Calculated properties

| Formula | Space group | Case | Theory | Result |
|---|---|---|---|---|
| I12 K5 Li1 Pb3 | P2/m, no. 10 | - | HSEsol | total magnetic moment per atom 0.00 μ_B/atom |
| Mg2 Ni1 Pt1 | Fm3̄m, no. 225 | neutral Ni-site vacancy, Ni-rich | r2SCAN | formation enthalpy 0.06 eV |